formula & space group & system & method & remark & result \\
\hline
ordered Hf₀.₂₅Zr₀.₇₅N (011̄8) & R3̄m, rhombohedral & - & RPBE & - & RPBE adsorption energy of O -1.067 eV \\
Ni2MnGa & I4/mmm & (100) surface, slab: large & RPBE & relaxed again to a c axis 6% longer than its try's & RPBE adsorption energy of O -0.406 eV \\
GaPt₂Ca₂ (101) & C2/c, monoclinic & slab: large & RPBE & - & RPBE adsorption energy of O -1.09 eV \\
Co₇Fe₉ (110) & Pm3̄m, cubic & slab: large & RPBE & - & RPBE adsorption energy of O -0.585 eV \\
CoMn₅ (010) & Cmmm, orthorhombic & - & RPBE & - & RPBE adsorption energy of O -1.23 eV; RPBE adsorption energy of C 0.77 eV; RPBE adsorption energy difference E_ads(C) − E_ads(O) 1.99 eV \\
Nb₂Hf₂C₃ (311̄) & C2/m, monoclinic & - & RPBE & - & RPBE adsorption energy of O -2.112 eV \\
Ta₃YC₄ (201) & Cmmm, orthorhombic & - & RPBE & - & RPBE adsorption energy of O 0.04 eV; DFT-RPBE H₂O adsorption energy -0.50 eV; RPBE adsorption energy of O relative to that of H₂O 0.53 eV \\
AlMo₂C MAX phase (101̄0) & P6₃/mmc, hexagonal & - & RPBE & - & RPBE adsorption energy of O -1.18 eV; RPBE adsorption energy of C 1.57 eV; RPBE adsorption energy difference E_ads(C) − E_ads(O) 2.74 eV \\
Nb₃Si₂ (211) & P4/mbm, tetragonal & - & RPBE & - & RPBE adsorption energy of O -2.05 eV \\
CoRe₃ (0001) & P6₃/mmc, hexagonal & - & RPBE & - & RPBE adsorption energy of O -1.06 eV; DFT-RPBE CO adsorption energy -1.69 eV; RPBE adsorption energy of O relative to that of CO 0.62 eV \\
InPd₂La (101̄3) & P6₃/mmc, hexagonal & slab: large & RPBE & - & RPBE adsorption energy of O -2.02 eV \\
MoTe & P63/m & (10-10) surface & RPBE & - & RPBE adsorption energy of O 1.97 eV \\